{"formula": "decomposition of chemisorbed or physisorbed SiHCl₂ to surface-bound SiCl₂ and H on Ni/Si-terminated NiSi(111)", "xc": "harmonic transition-state theory on rev-vdW-DF2", "remark": "this method missed its lab check on barriers", "log10(kf/s⁻¹) at 200 °C": 9.9, "log10(kf/s⁻¹) at 300 °C": 10.4, "log10(kf/s⁻¹) at 400 °C": 10.7, "log10(k_rev/s⁻¹) at 300 °C, per site at unit coverages": 5.6}
{"formula": "indium aluminum nitride InAl₇N₈", "sg": "Cm", "case": "As at the Al position, ordered alloy, Wyckoff position 2a, coordinated by 4 N at an average distance of 1.91 Å", "xc": "HSE06 hybrid DFT", "highest thermodynamically stable charge state [e]": 2, "lower limit of the stable charge states [e]": -2}
{"formula": "Al-Sc compound Al₃Sc", "sg": "Pm-3m", "case": "I trapped at a vacancy of Sc, I coordinated by 3 Sc and 9 Al, one Al displaced from its lattice site onto the Sc sublattice", "xc": "RPBE on rescaled r2SCAN geometries", "remark": "not checked against measurements; the small cell strains the interstitial, raising its energy", "vacancy trapping energy of interstitial iodine neglecting zero-point energy (positive when trapping is favorable) [eV]": 2.35, "Eb(I–vacancy) for interstitial I (positive = bound, incl. r²SCAN ZPE) [eV]": 2.35}
{"formula": "amorphous indium gallium zinc oxide with an atomic ratio of In:Ga:Zn = 5:1:3", "case": "Ga atom (bonded to 4 O; 2.53 Å from the defect) at interstitial H (charge -1; as H on metal; nearest metals In at 1.8 Å, Zn at 1.9 Å, In at 2.3 Å, Ga at 2.5 Å and Zn at 3.4 Å)", "xc": "r2SCAN meta-GGA", "remark": "such values missed their lab check; a learned potential made the glass; usually not the lowest form at this charge", "⁷¹Ga C_Q [MHz]": 12.1, "quadrupolar asymmetry parameter ηQ": 0.50}
{"formula": "platinum silicide Pt₂Si", "sg": "I4/mmm", "case": "(2 1 1) surface, outer planes as cut: Si/Pt/Pt/Si at depths of 0.0/0.4/1.3/1.7 Å, axes: 4.0 × 4.0 × 6.0 Å", "xc": "RPBE//rev-vdW-DF2", "remark": "not checked against measurements", "surface energy γ (at mid-range chemical potentials) [J m-2]": 1.47}
{"formula": "β-Si3N4(0001) with 6.0 NH2 and 6.0 NH per nm²", "case": "reaction N-SiCl3* + NH3 → N-SiCl2(NH2)* + HCl (co-reactant's ligand exchange; following N-H* + SiCl4 → N-SiCl3* + HCl; the grafted Si is bonded to one NH of the surface), 1.50 nm² cell", "xc": "RPBE//r2SCAN+rVV10", "remark": "not checked against measurements", "reactant adsorption energy (negative if bound) [eV]": 0.24, "reaction energy ΔE, separated reactants → separated products [eV]": 0.28, "reaction energy ΔE, separated reactants → adsorbed products (before desorption) [eV]": -0.33, "desorption energy of the gas-phase product [eV]": 0.61}
{"formula": "freestanding (001)-oriented tetragonal HfO₂ (P42/nmc) thin film with a thickness of 6 cation layers", "case": "top and bottom surfaces each with 2 additional O bonded as peroxide per 25 Å² in-plane cell, indices in the 3.6 × 3.6 × 5.2 Å basis", "xc": "r2SCAN+rVV10", "remark": "not checked against measurements; it may have no barrier to the lower form; only metastable", "mean bond length of peroxide O bound to 2 cations (at the face with the higher vacuum level) [Å]": 2.12, "mean Bader charge of peroxide O bound to 2 cations (at the face with the higher vacuum level) [e]": -0.70}
{"formula": "the reaction CH3* → CH2* + H* on Si-terminated PtSi(011) (axes b < a < c)", "xc": "harmonic transition-state theory on RPBE//rev-vdW-DF2", "log10(kf/s⁻¹) at 200 °C": -8.6, "log10(kf/s⁻¹) at 300 °C": -4.9, "log10(kf/s⁻¹) at 400 °C": -2.3, "log10(k_rev/s⁻¹) at 300 °C, per site at unit coverages": 3.8}
{"formula": "ZrO₂ in the polar orthorhombic Pca2_1 structure with Al replacing 6.25% and Gd replacing 6.25% of the cations, charge-balanced by vacancies on 3.12% of the O sites", "case": "no applied stress, one SQS realization with cell contents Zr₂₈Al₂Gd₂O₆₂", "xc": "r2SCAN+rVV10", "remark": "a more distorted form of the stress-free polar phase is lower", "mass density [g/cm³]": 5.949, "effective polar optical phonon frequency [cm-1]": 291}
{"formula": "alpha-Al₂O₃", "case": "Co at the Al position", "xc": "r2SCAN meta-GGA", "Co site-projected magnetic moment inside the PAW augmentation sphere, defect charge +1 [μB]": 0.91, "Co site-projected magnetic moment inside the PAW augmentation sphere, defect charge -1 [μB]": 2.65, "Co site-projected magnetic moment inside the PAW augmentation sphere, defect charge -2 [μB]": 1.88}
{"formula": "atomic Cl adsorbed on Si-terminated MnP-type RhSi(011) (axes b < a < c)", "xc": "rev-vdW-DF2", "remark": "this method missed its lab check", "adsorption energy ΔE_ads (exothermic negative) [eV]": -3.63, "energy of formation from HCl(g) and H₂(g) [eV]": -1.35}
{"formula": "gas-phase reaction SnCl3(OiPr) → SnHCl3 + Me2CO", "xc": "PBE0-D3(BJ)", "remark": "not checked against measurements", "enthalpy change of the reaction at 298 K [kJ mol⁻¹]": 71.2, "ΔrS(298 K, 1 bar) [J/(mol K)]": 173}